DFT results

- YScRhPt (110) surface in No. 99, 11.7 Å thin film: PBEsol work function 3.70 eV
- Rh<sub>4</sub>PdAl<sub>5</sub> (110) surface in No. 123, 6.3 Å thin film: PBEsol density of states within about 0.2 eV of the Fermi level 0.534 states/eV per atom
- Au<sub>2</sub>Ag<sub>7</sub> in No. 189, Pt atom occupying an Ag lattice site (11-fold site), 1 of 21 replaced: rVV10 (remark: doubtful: it includes the strain energy of another functional's geometry) substitution energy -0.05 eV
- Zr3PtN in Cmcm, neutral Zr vacancy (15-fold site), 30-atom cell: HSE03 density of states within about 0.4 eV of the Fermi level 0.512 states/eV per atom
- tantalum(V) oxide (Ta<sub>2</sub>O<sub>5</sub>) in No. 65, vanadium atom occupying a Ta lattice site, 1 of 8 replaced: r2SCANh theoretical widest gap near the Fermi level 2.981 eV, theoretical gap between filled and empty levels 2.981 eV; vs lab value: undoped Ta2O5 (phase not stated): band gap 4.2 eV (300 K)
- trilithium niobate (Li<sub>3</sub>NbO<sub>4</sub>) in No. 139, (100) slab, 4.1 Å thin film: HSE06 surface energy 0.38 J/m²
- Ir<sub>3</sub>InAl<sub>2</sub> (110) surface in No. 123, 6.3 Å thin film: PBEsol surface energy 2.11 J/m²
- AgHgSI in P212121, (010) surface, 3.8 Å film: HSE06 theoretical band gap 3.13 eV
- Cs<sub>2</sub>MgCl<sub>4</sub> (001) surface in No. 139, 8.4 Å thin film: rev-vdW-DF2 theoretical smallest direct gap 4.518 eV
- Cu<sub>2</sub>CrSe<sub>4</sub> in No. 111, 2D form, N = 2 layers: vdW-DF-cx (remark: doubtful: the gap is so narrow that the bands may be crossed or inverted) theoretical smallest direct gap 0.423 eV
- Y<sub>8</sub>As<sub>3</sub>Te<sub>4</sub>S in No. 166, neutral S-on-Te antisite (site 1 of 2), supercell of 32 atoms: r2SCAN mean outward shift of the defect site's first shell of neighbours -0.176 Å, largest shift of a host atom 0.176 Å
- RbMgBi in No. 129, neutral Bi monovacancy, 24-site supercell, all Δμ = 0 relative to the elemental phases: r2SCAN formation energy 3.38 eV
- BaInVF<sub>6</sub> in No. 156, neutral F monovacancy (site 1 of 2), supercell of 27 atoms: r2SCAN+D3(BJ) net spin moment of the cell 7 μB, largest spin moment on one atom 2.107 μB
- Nb<sub>8</sub>RuIr<sub>3</sub>Co<sub>12</sub> in No. 166: SevenNet-l3i5 (machine-learned potential) (remark: doubtful: the cell and its end members may not have kept one structure) energy of mixing from Nb2IrCo3 and Nb2RuCo3 in the R-3m structure -1.011 meV/atom
- Ta<sub>2</sub>Nb<sub>4</sub>As<sub>3</sub>P<sub>3</sub> in No. 1, Zr atom occupying a Nb lattice site (site 3 of 4), 1 of 16 replaced: PET-OMat-S (machine-learned potential) substitution energy -0.69 eV
- HfTi<sub>2</sub>Te<sub>6</sub> in No. 162, 2D form, number of layers: 1: HISS work function 4.74 eV
- Nb2CrMo3 in R-3m: PBEsol formation energy 0.09 eV per atom
- RuPtNiAl<sub>3</sub> in No. 99, Pb atom occupying a Pt lattice site, 1 of 4 replaced: WC density of states within about 0.4 eV of the Fermi level 0.376 states/eV per atom
- Mg<sub>4</sub>In<sub>3</sub> (0001) surface in No. 176, 13.2 Å thin film: HSE06 (remark: doubtful: it includes the strain energy of another functional's geometry) surface energy 0.42 J/m²
- scandium monosulphide (ScS) in No. 194, (11-20) slab, 5.4 Å thin film: PBEsol surface energy 1.24 J/m²
- CaCu<sub>3</sub>Si<sub>3</sub>GeO<sub>12</sub> in No. 148: r2SCAN theoretical band gap 1.77 eV
- TaNbNi<sub>2</sub>Al<sub>4</sub> in No. 8: GAM density of states within about 0.4 eV of the Fermi level 0.751 states/eV per atom
- PtFeO<sub>2</sub> (11-20) surface in No. 166, 8.3 Å thin film: r2SCAN+rVV10 magnetic moment 1.17 μB per atom
- antiperovskite La<sub>3</sub>AlN in No. 221, Ga atom occupying an Al lattice site, 1 of 8 replaced: HISS density of states within about 0.4 eV of the Fermi level 0.394 states/eV per atom